{"compound": "Al–Hf–O–N glass (34.3 at.% Al, 9.1 at.% Hf, 30.6 at.% O and 26 at.% N)", "method": "r2SCAN+rVV10", "remark": "a learned potential made the glass", "harmonic heat capacity (100 K) [J/(g K)]": 0.150, "harmonic heat capacity (150 K) [J/(g K)]": 0.254, "harmonic heat capacity (200 K) [J/(g K)]": 0.347, "harmonic heat capacity (250 K) [J/(g K)]": 0.423, "harmonic heat capacity (300 K) [J/(g K)]": 0.484, "harmonic heat capacity (400 K) [J/(g K)]": 0.566}
{"compound": "Si–Mg–O–N glass (31.9 at.% Si, 11.8 at.% Mg, 17.4 at.% O and 38.8 at.% N)", "method": "r2SCAN+rVV10", "remark": "a learned potential made the glass", "harmonic heat capacity (500 K) [J/(g K)]": 0.989, "harmonic heat capacity (600 K) [J/(g K)]": 1.05}